First-principles data

PBEsol on r2SCAN+rVV10 geometries run on polar o-phase (Pca21) Hf₀.₅Zr₀.₅O₂ (111) layer between two grounded Pt (111) contacts, 6 cation planes thick, ordered alloy, fcc Pt strained to fit the film, abrupt single-domain model, polarization counted from cubic fluorite, with W in place of all the outermost cations and 1 O added for each outermost cation at its top interface, polarized away from the top interface (remark: the same calculation in HSE06 missed its lab check; an electrode reconstructed; sensitive to spin; the film became distorted at an interface) finished: n-type Schottky barrier with polarisation pointing away from the interface = 1.96 eV, electron barrier Φ_e at the interface with positive bound polarization charge = 2.07 eV, hole barrier height for polarization directed away from the interface = 2.05 eV, p-type SBH (polarization into the interface) = 1.94 eV